Calculated properties

r2SCAN+rVV10 run on Ge4SeS3 (space group P-1), interstitial O, an ordered alloy finished: minimum O–Ge interatomic distance in charge state 0 = 1.75 Å, minimum O–Ge interatomic distance in charge state -2 = 1.94 Å